First-principles data

Crystal; System; Method; Remark; Result
gas-phase proton-transfer reaction SiHCl3 + PH3 → PH2SiHCl2 + HCl; -; PBE0-D3(BJ)//ωB97X-D3(BJ); the same calculation in ωB97M-V missed its lab check on activation energies; ΔH‡(298 K) relative to separated reactants on the singlet surface 139.7 kJ mol⁻¹
exchange reaction GeCl2(CH3)2(g) + Al(CH3)3(g) → GeCl(CH3)3(g) + Al(CH3)2Cl(g); -; PBE0-D3(BJ)//ωB97X-D3(BJ); not checked against measurements; ΔH‡(298 K) relative to separated reactants on the singlet surface 52.5 kJ mol⁻¹
the gas-phase protolysis GeH3I + HI → GeH2I2 + H2; -; PBE0-D3(BJ)//ωB97X-D3(BJ); the same calculation in ωB97M-V missed its lab check on activation energies; ΔH‡(298 K) relative to separated reactants on the singlet surface 128.1 kJ mol⁻¹
the gas-phase abstraction AlH(CH3)2 + F → AlH(CH2)(CH3) + HF; -; r2SCAN-D4//ωB97X-D3(BJ); "the same calculation in ωB97M-V missed its lab check on activation energies; the saddle lies below the separated products"; ΔH‡ (298 K, doublet path, vs. separated reactants) -210.4 kJ mol⁻¹
gas-phase abstraction Ti(N(CH3)2)2Cl2 + H → Ti(CH3NCH2)(N(CH3)2)Cl2 + H2; -; r2SCAN-D4//ωB97X-D3(BJ); the same calculation in ωB97M-V missed its lab check on activation energies; ΔH‡ (298 K, doublet path, vs. separated reactants) -16.2 kJ mol⁻¹
reaction RhF6(g) + SiH3N(CH3)2(g) → Rh(N(CH3)2)F5(g) + SiH3F(g) (ligand exchange); -; r2SCAN-D4//ωB97X-D3(BJ); not checked against measurements; transition-state enthalpy relative to the free reactants at 298 K for the quartet pathway -116.0 kJ mol⁻¹
gas-phase protolysis WH2Cp2 + H2O2 → WH(OOH)Cp2 + H2; -; PW6B95-D3(BJ)//ωB97X-D3(BJ); the same calculation in ωB97M-V missed its lab check on activation energies; ΔH‡(298 K) relative to separated reactants on the singlet surface 191.6 kJ mol⁻¹
gas-phase protolysis Ru(Me-amd)2(CO)2 + (CH3)3CNH2 → Ru((CH3)3CNH)(Me-amd)(CO)2 + HMe-amd; HMe-amd: N,N'-dimethylacetamidine, Me-amd: N,N'-dimethylacetamidinate; PBE0-D3(BJ)//ωB97X-D3(BJ); "the same calculation in ωB97M-V missed its lab check on activation energies; the saddle lies below the separated products"; ΔH‡(298 K) relative to separated reactants on the singlet surface -28.3 kJ mol⁻¹
exchange reaction SiHCl(CH3)2(g) + AlH3(g) → SiH2ClCH3(g) + AlH2(CH3)(g); -; PBE0-D3(BJ)//ωB97X-D3(BJ); not checked against measurements; ΔH‡(298 K) relative to separated reactants on the singlet surface 63.9 kJ mol⁻¹
the gas-phase protolysis MoO2(NH2)Cl + NH3 → MoO2(NH2)2 + HCl; -; PW6B95-D3(BJ)//ωB97X-D3(BJ); "the same calculation in ωB97M-V missed its lab check on activation energies; the saddle lies below the separated products"; ΔH‡(298 K) relative to separated reactants on the singlet surface 58.4 kJ mol⁻¹
gas-phase proton-transfer reaction Ga(CH3)2(OH) + H2O → Ga(CH3)(OH)2 + CH4; -; r2SCAN-D4//ωB97X-D3(BJ); the same calculation in ωB97M-V missed its lab check on activation energies; ΔH‡(298 K) relative to separated reactants on the singlet surface 34.7 kJ mol⁻¹
the gas-phase ligand exchange SiH(CH3)2(N(CH3)2) + AlH3 → SiH2(CH3)(N(CH3)2) + AlH2(CH3); -; CCSD(T)//ωB97X-D3(BJ); not checked against measurements; ΔH‡(298 K) relative to separated reactants on the singlet surface 55.5 kJ mol⁻¹